Computed values

With DFT (PBEsol), we obtain for Tl2SrP2 [C2/m, No. 12] (remark: doubtful: it relaxed to a cell whose proportions differ from the given one's by over 8%) a cell volume per atom of 27.1 Å³/atom.

With hybrid DFT (HSE06), we obtain for ZnMgO2 [P63mc, No. 186] (at 6 GPa) a calculated Eg of 3.44 eV. In the lab, Mg0.5Zn0.5O (alloy) shows a band gap of 4.5 eV (film, metastable solid solution).

With hybrid DFT (HSE06), we obtain for vanadium digermanide [I4/mmm, No. 139] a cell volume per atom of 14.3 Å³/atom.

With TM, we obtain for NaCl-type indium monotelluride (-2.4% equibiaxial strain in (111)) an electronic density of states near the Fermi level (within about 0.2 eV) of 0.453 states/eV per atom, a mean magnitude of the group velocity on the Fermi surface of 9.891 10⁵ m/s, a strain energy of 5.944 meV per atom and a mean in-plane stress (negative in compression) of -1.460 GPa.

Calculations on Hf2Nb2CN3 [P4/mmm] with DFT (r2SCAN) yield a calculated Eg of 0.00 eV.

With PET-OMAD-S (machine-learned potential), we obtain for GaSc3N4 [Cmmm, No. 65] a frequency of the lowest Γ-point optical mode (negative values denote imaginary frequencies) of 104.2 cm^-1.

With DFT (PBEsol), we obtain for Rh4RuFeTi6 [I4/mmm, No. 139] a compression modulus of 212 GPa.

With r²SCAN+D3(BJ), we obtain for La2AsSe [P4/mmm, No. 123] an electronic density of states near the Fermi level (within about 0.2 eV) of 0.379 states/eV per atom and a mean magnitude of the group velocity on the Fermi surface of 6.830 10⁵ m/s.